Calculated properties

TaW3 in Immm, (010) surface, 4.5 Å film; DFT-LDA; E_vac − E_F 4.56 eV
Mn2Pt6Ni in Fmmm, (001) surface, 17.4 Å film; DFT (PBEsol) (remark: not the ground state); E_vac − E_F 5.25 eV
CaAuBi in F4̄3m, #216, (110) slab, 19.4 Å thick; r2SCAN meta-GGA; E_vac − E_F 3.45 eV
LaIr2Al2, (100) film, about 8 Å thick (on the ordered crystal's own axes), with In for the outermost Al; HSE06 hybrid DFT; E_vac − E_F 3.85 eV
BaMgAl₂Si in Imm2, #44, (010) slab, 9.2 Å thick; DFT (PBEsol); E_vac − E_F 3.42 eV
YNiO₃ in Pnma, #62, (001) slab, 10.3 Å thick; r²SCAN+rVV10; E_vac − E_F 5.67 eV
Ru₃GeSi₂ in P4/mmm, #123, (110) slab, 8.3 Å thick; r²SCAN-L; E_vac − E_F 4.79 eV
NbV₆Mo₂ in C2/m, #12, (001) slab, 8.7 Å thick; rev-vdW-DF2; E_vac − E_F 3.87 eV
BaLaPd₂Sb₂ in P3̄m1, #164, (112̄0) slab, 6.8 Å thick; r2SCAN meta-GGA; E_vac − E_F 3.82 eV
In₂Ga₄Te₅Se, As on the Te site (As_Te) (site 3 of 5) in a sheet, 1 of 15 replaced; r2SCAN meta-GGA (remark: doubtful); E_vac − E_F 5.32 eV
LaAuAs in P3m1, #156, (112̄0) slab, 4.4 Å thick; r2SCAN meta-GGA; E_vac − E_F 4.06 eV
TaCo₂Ni, slab cut parallel to the (0001) plane, slab thickness of about 12 Å, indexed in the ordered cell, Co atoms nearest the surface replaced with Cu; HSE06 hybrid DFT; E_vac − E_F 4.67 eV
Ta₄AuSiC₂ in P6̄m2, #187, (112̄0) slab, 4.8 Å thick; r2SCAN meta-GGA; E_vac − E_F 4.15 eV
Y₂AsSb, slab cut parallel to the (112̄0) plane, slab thickness of about 8 Å, indexed in the ordered cell, Y atoms nearest the surface replaced with La; mBEEF; E_vac − E_F 3.04 eV
LaYNiCu in F4̄3m, #216, (110) slab, 7.3 Å thick; r2SCAN meta-GGA; E_vac − E_F 2.92 eV
Ga₂PAs in R3̄m, #166, (0001) slab, 13.0 Å thick; DFT (PBEsol); E_vac − E_F 4.14 eV
Pd₈In, slab cut parallel to the (110) plane, ~12 Å thick ({100} of the parent cubic lattice), outermost Pd replaced by Pt; optB88-vdW; E_vac − E_F 5.96 eV
Mg2ScPd2 in P-3m1, (10-11) surface, 12.7 Å film; r2SCAN meta-GGA; E_vac − E_F 3.62 eV
Sr₃RhN₃ in P6₃/m, #176, (0001) slab, 5.3 Å thick; r²SCAN+SOC; E_vac − E_F 2.67 eV
YbMn₂Ge₂ in I4/mmm, #139, (100) slab, 7.8 Å thick; DFT (PBEsol); E_vac − E_F 4.07 eV
TiTaZnC in R3m, #160, (112̄0) slab, 6.1 Å thick; HISS+SOC; E_vac − E_F 3.13 eV
Ti₄BiN₂S in P6̄m2, #187, (112̄0) slab, 8.0 Å thick; r2SCAN meta-GGA; E_vac − E_F 3.82 eV
TaNi in P4/nmm, #129, (001) slab, 17.3 Å thick; optB86b-vdW; E_vac − E_F 4.71 eV
U₂N₂Te in I4/mmm, #139, (101) slab, 11.0 Å thick; DFT-LDA; E_vac − E_F 2.39 eV
CaY₃, slab cut parallel to the (0001) plane, thickness ≈ 11 Å, indexed as {0001} in the underlying hexagonal cell, Mg substituted for the outermost Ca; SG4; E_vac − E_F 3.17 eV
TaCoCuAl in P4mm, #99, (110) slab, 8.0 Å thick; r2SCAN meta-GGA; E_vac − E_F 4.47 eV
Hf₃NbAl₂C₂ in P3m1, #156, (112̄0) slab, 8.0 Å thick; HISS; E_vac − E_F 3.12 eV
CaMgGa₂ in Fm3̄m, #225, (110) slab, 12.2 Å thick; SG4; E_vac − E_F 3.48 eV
LuPb2 in I4/mmm, (100) surface, 5.8 Å film; MS0; E_vac − E_F 3.15 eV
Y₂Pd₆B in R3̄m, #166, (0001) slab, 9.3 Å thick; r²SCAN+SOC; E_vac − E_F 4.35 eV
LiTiFePt in F4̄3m, #216, (110) slab, 4.2 Å thick; DFT-LDA (remark: doubtful); E_vac − E_F 3.87 eV
SrZn in Pnma, #62, (001) slab, 15.5 Å thick; r²SCAN+D3(BJ)-ATM; E_vac − E_F 2.72 eV